First-principles data

r2SCAN run on Ag5 Al2 Zn1 (space group No. 55) finished: absorption cross section per particle volume (C_abs/V) for a small sphere immersed in water, 400 to 700 nm = 14 μm²/μm³, absorption cross section per particle volume (C_abs/V) for a small sphere immersed in water, 700 to 1350 nm = 4.0 μm²/μm³
r2SCAN run on La6CuAl (space group I4/mmm) finished: absorption cross section per particle volume (C_abs/V) for a small sphere immersed in water, 400 to 700 nm = 17 μm²/μm³, absorption cross section per particle volume (C_abs/V) for a small sphere immersed in water, 700 to 1350 nm = 4.1 μm²/μm³
r2SCAN run on Ca2 Rh12 Si7 (space group No. 147) finished: absorption cross section per particle volume (C_abs/V) for a small sphere immersed in water, 400 to 700 nm = 17 μm²/μm³, absorption cross section per particle volume (C_abs/V) for a small sphere immersed in water, 700 to 1350 nm = 4.6 μm²/μm³
r2SCAN run on LaMg2Al (space group F-43m) finished: absorption cross section per particle volume (C_abs/V) for a small sphere immersed in water, 400 to 700 nm = 9.6 μm²/μm³, absorption cross section per particle volume (C_abs/V) for a small sphere immersed in water, 700 to 1350 nm = 6.6 μm²/μm³
r2SCAN run on Ge1 La2 P3 Pt4 (space group No. 115) finished: absorption cross section per particle volume (C_abs/V) for a small sphere immersed in water, 400 to 700 nm = 15 μm²/μm³, absorption cross section per particle volume (C_abs/V) for a small sphere immersed in water, 700 to 1350 nm = 8.0 μm²/μm³
r2SCAN run on Ag1 Pt2 Sc4 (space group No. 166) finished: absorption cross section per particle volume (C_abs/V) for a small sphere immersed in water, 400 to 700 nm = 23 μm²/μm³, absorption cross section per particle volume (C_abs/V) for a small sphere immersed in water, 700 to 1350 nm = 7.2 μm²/μm³
r2SCAN run on Al1 Co6 Ge1 (space group No. 123) finished: absorption cross section per particle volume (C_abs/V) for a small sphere immersed in water, 400 to 700 nm = 18 μm²/μm³, absorption cross section per particle volume (C_abs/V) for a small sphere immersed in water, 700 to 1350 nm = 5.2 μm²/μm³
r2SCAN run on BaAl3Ge3 (space group Pm-3n) finished: absorption cross section per particle volume (C_abs/V) for a small sphere immersed in water, 400 to 700 nm = 7.5 μm²/μm³, absorption cross section per particle volume (C_abs/V) for a small sphere immersed in water, 700 to 1350 nm = 7.4 μm²/μm³
r2SCAN run on Au8Sn2Bi (space group C2/m) finished: absorption cross section per particle volume (C_abs/V) for a small sphere immersed in water, 400 to 700 nm = 14 μm²/μm³, absorption cross section per particle volume (C_abs/V) for a small sphere immersed in water, 700 to 1350 nm = 2.7 μm²/μm³
r2SCAN run on Ca3Pd9AuB2 (space group P-3m1) finished: absorption cross section per particle volume (C_abs/V) for a small sphere immersed in water, 400 to 700 nm = 20 μm²/μm³, absorption cross section per particle volume (C_abs/V) for a small sphere immersed in water, 700 to 1350 nm = 4.7 μm²/μm³
r2SCAN+rVV10 run on Pt2 Sb1 Te2 (space group No. 194) finished: absorption cross section per particle volume (C_abs/V) for a small sphere immersed in water, 400 to 700 nm = 14 μm²/μm³, absorption cross section per particle volume (C_abs/V) for a small sphere immersed in water, 700 to 1350 nm = 4.6 μm²/μm³
r2SCAN run on Al3 Hf3 Ni1 Rh2 (space group No. 189) finished: absorption cross section per particle volume (C_abs/V) for a small sphere immersed in water, 400 to 700 nm = 12 μm²/μm³, absorption cross section per particle volume (C_abs/V) for a small sphere immersed in water, 700 to 1350 nm = 4.2 μm²/μm³
r2SCAN run on Hf2 N3 Y1 (space group No. 164) finished: absorption cross section per particle volume (C_abs/V) for a small sphere immersed in water, 400 to 700 nm = 59 μm²/μm³, absorption cross section per particle volume (C_abs/V) for a small sphere immersed in water, 700 to 1350 nm = 1.3 μm²/μm³
r2SCAN run on Co2 Nb2 Pd1 (space group No. 127) finished: absorption cross section per particle volume (C_abs/V) for a small sphere immersed in water, 400 to 700 nm = 8.1 μm²/μm³, absorption cross section per particle volume (C_abs/V) for a small sphere immersed in water, 700 to 1350 nm = 3.7 μm²/μm³
r2SCAN run on La2In3Sn (space group Pmm2) finished: absorption cross section per particle volume (C_abs/V) for a small sphere immersed in water, 400 to 700 nm = 15 μm²/μm³, absorption cross section per particle volume (C_abs/V) for a small sphere immersed in water, 700 to 1350 nm = 4.3 μm²/μm³
r2SCAN run on TaVAl2 (space group P4/mmm) finished: absorption cross section per particle volume (C_abs/V) for a small sphere immersed in water, 400 to 700 nm = 16 μm²/μm³, absorption cross section per particle volume (C_abs/V) for a small sphere immersed in water, 700 to 1350 nm = 4.2 μm²/μm³
r2SCAN run on Ag2 Ga1 Pd3 (space group No. 65) finished: absorption cross section per particle volume (C_abs/V) for a small sphere immersed in water, 400 to 700 nm = 23 μm²/μm³, absorption cross section per particle volume (C_abs/V) for a small sphere immersed in water, 700 to 1350 nm = 4.8 μm²/μm³
r2SCAN run on Ni2InSn (space group Pmm2) finished: absorption cross section per particle volume (C_abs/V) for a small sphere immersed in water, 400 to 700 nm = 20 μm²/μm³, absorption cross section per particle volume (C_abs/V) for a small sphere immersed in water, 700 to 1350 nm = 4.1 μm²/μm³
r2SCAN run on Cu2 Pd1 Sr1 (space group No. 59) finished: absorption cross section per particle volume (C_abs/V) for a small sphere immersed in water, 400 to 700 nm = 25 μm²/μm³, absorption cross section per particle volume (C_abs/V) for a small sphere immersed in water, 700 to 1350 nm = 6.7 μm²/μm³
r2SCAN run on Pt1 Y2 Zn5 (space group No. 63) finished: absorption cross section per particle volume (C_abs/V) for a small sphere immersed in water, 400 to 700 nm = 25 μm²/μm³, absorption cross section per particle volume (C_abs/V) for a small sphere immersed in water, 700 to 1350 nm = 3.1 μm²/μm³
r2SCAN run on ordered Hf1.5Ti0.5N (space group No. 38) finished: absorption cross section per particle volume (C_abs/V) for a small sphere immersed in water, 400 to 700 nm = 16 μm²/μm³, absorption cross section per particle volume (C_abs/V) for a small sphere immersed in water, 700 to 1350 nm = 7.5 μm²/μm³
r2SCAN run on Al1 Cu4 Y1 (space group No. 65) finished: absorption cross section per particle volume (C_abs/V) for a small sphere immersed in water, 400 to 700 nm = 31 μm²/μm³, absorption cross section per particle volume (C_abs/V) for a small sphere immersed in water, 700 to 1350 nm = 3.2 μm²/μm³
r2SCAN run on Au6 Cu5 Pt1 (space group No. 71) finished: absorption cross section per particle volume (C_abs/V) for a small sphere immersed in water, 400 to 700 nm = 26 μm²/μm³, absorption cross section per particle volume (C_abs/V) for a small sphere immersed in water, 700 to 1350 nm = 3.6 μm²/μm³
r2SCAN run on Y2CoIrB2N2 (space group P-4m2) finished: absorption cross section per particle volume (C_abs/V) for a small sphere immersed in water, 400 to 700 nm = 17 μm²/μm³, absorption cross section per particle volume (C_abs/V) for a small sphere immersed in water, 700 to 1350 nm = 6.9 μm²/μm³
r2SCAN run on Pd5 Sc4 Zn1 (space group No. 123) finished: absorption cross section per particle volume (C_abs/V) for a small sphere immersed in water, 400 to 700 nm = 29 μm²/μm³, absorption cross section per particle volume (C_abs/V) for a small sphere immersed in water, 700 to 1350 nm = 6.6 μm²/μm³
r2SCAN run on ordered In0.5Al0.5O (space group No. 166) finished: absorption cross section per particle volume (C_abs/V) for a small sphere immersed in water, 400 to 700 nm = 7.7 μm²/μm³, absorption cross section per particle volume (C_abs/V) for a small sphere immersed in water, 700 to 1350 nm = 3.3 μm²/μm³
r2SCAN run on Fe2Si (space group Cmcm) finished: absorption cross section per particle volume (C_abs/V) for a small sphere immersed in water, 400 to 700 nm = 17 μm²/μm³, absorption cross section per particle volume (C_abs/V) for a small sphere immersed in water, 700 to 1350 nm = 6.3 μm²/μm³
r2SCAN run on CaGdNi2P2 (space group P63/mmc) finished: absorption cross section per particle volume (C_abs/V) for a small sphere immersed in water, 400 to 700 nm = 26 μm²/μm³, absorption cross section per particle volume (C_abs/V) for a small sphere immersed in water, 700 to 1350 nm = 7.5 μm²/μm³
r2SCAN run on Nb4VW5 (space group P4/mmm) finished: absorption cross section per particle volume (C_abs/V) for a small sphere immersed in water, 400 to 700 nm = 12 μm²/μm³, absorption cross section per particle volume (C_abs/V) for a small sphere immersed in water, 700 to 1350 nm = 4.2 μm²/μm³
r2SCAN run on Ga1 Ge2 Sc2 (space group No. 71) finished: absorption cross section per particle volume (C_abs/V) for a small sphere immersed in water, 400 to 700 nm = 13 μm²/μm³, absorption cross section per particle volume (C_abs/V) for a small sphere immersed in water, 700 to 1350 nm = 4.7 μm²/μm³
r2SCAN run on C1 Hf1 Se1 Ti1 (space group No. 187) finished: absorption cross section per particle volume (C_abs/V) for a small sphere immersed in water, 400 to 700 nm = 19 μm²/μm³, absorption cross section per particle volume (C_abs/V) for a small sphere immersed in water, 700 to 1350 nm = 6.0 μm²/μm³
r2SCAN run on Mg22 Sr1 Zn6 (space group No. 225) finished: absorption cross section per particle volume (C_abs/V) for a small sphere immersed in water, 400 to 700 nm = 9.4 μm²/μm³, absorption cross section per particle volume (C_abs/V) for a small sphere immersed in water, 700 to 1350 nm = 2.3 μm²/μm³